DFT results

Calculations on W3Ag in Immm with DFT-PBEsol yield an atomic volume of 15.9 A^3/atom.

Calculations on Ge2Te3 in R-3m, no. 166 with r2SCAN+rVV10 yield an atomic volume of 27.4 A^3/atom.